Computed values

DFT-PBEsol gives a B2Nb3(100) slab [P4/mbm] (12.3 Å film) a vacuum work function of 3.97 eV. As measured, B2Nb3 (P4/mbm) has a work function of 3.37 eV (298 K).